First-principles data

r2SCAN shifted to the HSE06 gap predicts that V2PaRbO7 (P4/mmm) has a refractive index extrapolated to infinite wavelength of 2.24, an ε∞ of 5.02, a refractive index at 589 nm of 2.45, an optical birefringence (λ → ∞) of 0.078, a birefringence (λ = 589 nm) of 0.028 and a direct optical absorption onset E_onset at 1 μm⁻¹ of 2.45 eV.
r2SCAN+rVV10 shifted to the HSE06 gap gives Cs5PS4Cl2 (Amm2) a refractive index extrapolated to infinite wavelength of 1.76, an ε∞ of 3.11, a refractive index at 589 nm of 1.80, an optical birefringence (λ → ∞) of 0.013, a birefringence (λ = 589 nm) of 0.014 and a constringence of 28.
r2SCAN shifted to the HSE06 gap predicts that Pd2OF2 (I4_1/amd) has a refractive index extrapolated to infinite wavelength of 2.00, an ε∞ of 4.00, a refractive index at 589 nm of 2.15, an optical birefringence (λ → ∞) of 0.245, a birefringence (λ = 589 nm) of 0.321 and a constringence of 7.1.
r2SCAN+rVV10 shifted to the HSE06 gap gives Rh3SBr7 (P3m1) a refractive index extrapolated to infinite wavelength of 2.68, an ε∞ of 7.18, a refractive index at 589 nm of 3.15, an optical birefringence (λ → ∞) of 0.257, a birefringence (λ = 589 nm) of 0.317 and a direct optical absorption onset E_onset at 1 μm⁻¹ of 2.23 eV.
r2SCAN+rVV10 shifted to the HSE06 gap gives Bi2PbMg2 (P-3m1) a refractive index extrapolated to infinite wavelength of 5.13, an ε∞ of 26.3, a refractive index at 589 nm of 6.55, an optical birefringence (λ → ∞) of 0.168, a birefringence (λ = 589 nm) of 1.940 and a direct optical absorption onset E_onset at 1 μm⁻¹ of 0.92 eV.
r2SCAN+rVV10 shifted to the HSE06 gap gives Li2BaIrCl8 (P-1) a refractive index extrapolated to infinite wavelength of 2.09, an ε∞ of 4.38, an optical birefringence (λ → ∞) of 0.361, a birefringence (λ = 589 nm) of 1.053, a direct optical absorption onset E_onset at 1 μm⁻¹ of 1.51 eV and a calculated optical absorption onset relative to Eg of 0.03 eV.
r2SCAN shifted to the HSE06 gap gives KNb3O8 (Pmmn) a refractive index extrapolated to infinite wavelength of 1.97, an ε∞ of 3.88, a refractive index at 589 nm of 2.02, an optical birefringence (λ → ∞) of 0.097, a birefringence (λ = 589 nm) of 0.101 and a constringence of 27.
r2SCAN+rVV10 shifted to the HSE06 gap predicts that SnCdRb2Se4 (I-42m) has a refractive index extrapolated to infinite wavelength of 2.32, an ε∞ of 5.39, a refractive index at 589 nm of 2.49, an optical birefringence (λ → ∞) of 0.206, a birefringence (λ = 589 nm) of 0.242 and a direct optical absorption onset E_onset at 1 μm⁻¹ of 2.73 eV.
r2SCAN+rVV10 shifted to the HSE06 gap gives SrNaPS4 (P2_1/m) a refractive index extrapolated to infinite wavelength of 2.08, an ε∞ of 4.31, a refractive index at 589 nm of 2.14, an optical birefringence (λ → ∞) of 0.040, a birefringence (λ = 589 nm) of 0.046 and a constringence of 22.
r2SCAN+rVV10 shifted to the HSE06 gap predicts that C26H32Cl2MnN4O2 (P-1) has a refractive index extrapolated to infinite wavelength of 1.77, an ε∞ of 3.14, a refractive index at 589 nm of 1.81, an optical birefringence (λ → ∞) of 0.151, a birefringence (λ = 589 nm) of 0.168 and a constringence of 26.
r2SCAN+U shifted to the HSE06 gap predicts that BaFe4Ti2O11 (C2/c) has a refractive index extrapolated to infinite wavelength of 2.29, an ε∞ of 5.24, a refractive index at 589 nm of 2.41, an optical birefringence (λ → ∞) of 0.163, a birefringence (λ = 589 nm) of 0.186 and a constringence of 14.
r2SCAN+U shifted to the HSE06 gap gives Cs2V2O9P2 (P-1) a refractive index extrapolated to infinite wavelength of 1.66, an ε∞ of 2.75, a refractive index at 589 nm of 1.68, an optical birefringence (λ → ∞) of 0.081, a birefringence (λ = 589 nm) of 0.095 and a constringence of 36.
r2SCAN+rVV10 shifted to the HSE06 gap predicts that Bi3GdO4Cl4 (Pmm2) has a refractive index extrapolated to infinite wavelength of 2.26, an ε∞ of 5.10, a refractive index at 589 nm of 2.33, an optical birefringence (λ → ∞) of 0.122, a birefringence (λ = 589 nm) of 0.132 and a constringence of 24.
r2SCAN+rVV10 shifted to the HSE06 gap predicts that TiTeSe4 (P2/m) has a refractive index extrapolated to infinite wavelength of 4.59, an ε∞ of 21.0, a refractive index at 589 nm of 2.91, an optical birefringence (λ → ∞) of 2.072, a birefringence (λ = 589 nm) of 1.378 and a direct optical absorption onset E_onset at 1 μm⁻¹ of 0.78 eV.
r2SCAN+rVV10 shifted to the HSE06 gap gives RbK2BAs2 (C2/c) a refractive index extrapolated to infinite wavelength of 2.21, an ε∞ of 4.90, a refractive index at 589 nm of 2.51, an optical birefringence (λ → ∞) of 0.689, a birefringence (λ = 589 nm) of 1.107 and a direct optical absorption onset E_onset at 1 μm⁻¹ of 2.66 eV.
r2SCAN+rVV10 shifted to the HSE06 gap predicts that La4N2SeS2 (C2/m) has a refractive index extrapolated to infinite wavelength of 2.53, an ε∞ of 6.38, a refractive index at 589 nm of 2.73, an optical birefringence (λ → ∞) of 0.090, a birefringence (λ = 589 nm) of 0.109 and a direct optical absorption onset E_onset at 1 μm⁻¹ of 2.34 eV.
r2SCAN+rVV10 shifted to the HSE06 gap predicts that CsCdCmTe3 (Cmcm) has a refractive index extrapolated to infinite wavelength of 2.56, an ε∞ of 6.56, a refractive index at 589 nm of 2.86, an optical birefringence (λ → ∞) of 0.165, a birefringence (λ = 589 nm) of 0.268 and a direct optical absorption onset E_onset at 1 μm⁻¹ of 2.46 eV.
r2SCAN+rVV10 shifted to the HSE06 gap gives Np2YTl3Se6 (C2/m) a refractive index extrapolated to infinite wavelength of 2.74, an ε∞ of 7.50, a refractive index at 589 nm of 3.17, an optical birefringence (λ → ∞) of 0.119, a birefringence (λ = 589 nm) of 0.451 and a direct optical absorption onset E_onset at 1 μm⁻¹ of 2.29 eV.
r2SCAN+U shifted to the HSE06 gap predicts that CrTlNa2F8 (Cmmm) has a refractive index extrapolated to infinite wavelength of 1.51, an ε∞ of 2.28, a refractive index at 589 nm of 1.53, an optical birefringence (λ → ∞) of 0.091, a birefringence (λ = 589 nm) of 0.103 and a constringence of 39.
r2SCAN shifted to the HSE06 gap gives LaAgMo2O8 (I-4) a refractive index extrapolated to infinite wavelength of 2.15, an ε∞ of 4.63, a refractive index at 589 nm of 2.22, an optical birefringence (λ → ∞) of 0.059, a birefringence (λ = 589 nm) of 0.068 and a constringence of 24.
r2SCAN shifted to the HSE06 gap predicts that In3ScS6 (R3) has a refractive index extrapolated to infinite wavelength of 2.72, an ε∞ of 7.39, a refractive index at 589 nm of 3.01, an optical birefringence (λ → ∞) of 0.028, a birefringence (λ = 589 nm) of 0.029 and a direct optical absorption onset E_onset at 1 μm⁻¹ of 2.47 eV.
r2SCAN shifted to the HSE06 gap gives Rb2PaP2O8 (P-3) a refractive index extrapolated to infinite wavelength of 1.57, an ε∞ of 2.46, a refractive index at 589 nm of 1.58, an optical birefringence (λ → ∞) of 0.003, a birefringence (λ = 589 nm) of 0.003 and a constringence of 58.
r2SCAN+rVV10 shifted to the HSE06 gap predicts that SrRbI2Cl (P4/mmm) has a refractive index extrapolated to infinite wavelength of 1.72, an ε∞ of 2.95, a refractive index at 589 nm of 1.75, an optical birefringence (λ → ∞) of 0.041, a birefringence (λ = 589 nm) of 0.048 and a constringence of 27.
r2SCAN shifted to the HSE06 gap gives trigonal Na4UO11C3 a refractive index extrapolated to infinite wavelength of 1.65, an ε∞ of 2.74, a refractive index at 589 nm of 1.68, an optical birefringence (λ → ∞) of 0.084, a birefringence (λ = 589 nm) of 0.101 and a constringence of 33. When Na4UO11C3 (phase not stated) is measured, the refractive index is 1.531 (at 589 nm, least principal value).